Simulation summary

r2SCAN meta-GGA gives Mg2Ir2Si [P4/mbm] a near-Fermi-level density of states (DOS, window half-width ≈ 0.4 eV) of 0.390 states/eV per atom.

rMS-RPBEl predicts that neutral antisite Ga on the Sb sublattice in Ga$_4$N$_2$AsSb [P-4m2] (32-atom simulation cell) (remark: doubtful) has a near-Fermi-level density of states (DOS, window half-width ≈ 0.4 eV) of 0.186 states/eV per atom.

HSE06 hybrid DFT predicts that a neutral Rh vacancy (14-fold site) in Mg2VRh5B2 [P4/mbm] (40-atom cell) (remark: doubtful: a label or description may not fit the structure that was computed) has a near-Fermi-level density of states (DOS, window half-width ≈ 0.4 eV) of 0.244 states/eV per atom, a spin polarisation near the Fermi level of 11.07 %, a total magnetization of the cell of 5.621 Bohr magnetons and a highest spin moment of any atom of 1.667 Bohr magnetons.

vdW-DF predicts that neutral antisite Co on the Ta sublattice in TaCoSi [Pnma] (24-atom simulation cell) has a near-Fermi-level density of states (DOS, window half-width ≈ 0.4 eV) of 0.626 states/eV per atom, a spin polarisation near the Fermi level of -1.90 %, a total magnetization of the cell of 1.588 Bohr magnetons and a highest spin moment of any atom of 0.956 Bohr magnetons.

HSE06 hybrid DFT gives Ba substituting for Sr in Sr$_2$Ag$_4$GaSn$_3$ [C222] (sublattice concentration 1/6) a near-Fermi-level density of states (DOS, window half-width ≈ 0.4 eV) of 0.407 states/eV per atom.

r2SCAN+SOC predicts that Sn substituting for Al (next to 3 N) in ordered Ga$_{1.5}$Al$_{1.5}$N$_2$As [P3m1] (sublattice concentration 1/9) has a near-Fermi-level density of states (DOS, window half-width ≈ 0.4 eV) of 0.082 states/eV per atom.

r2SCAN+rVV10 gives Hf$_3$Co$_2$Zn$_3$ [P31m] a near-Fermi-level density of states (DOS, window half-width ≈ 0.4 eV) of 0.633 states/eV per atom.

HSE06 hybrid DFT gives Cr substituting for Ta in TaSi$_2$ [P3$_1$12] (sublattice concentration 1/9) a near-Fermi-level density of states (DOS, window half-width ≈ 0.4 eV) of 0.235 states/eV per atom.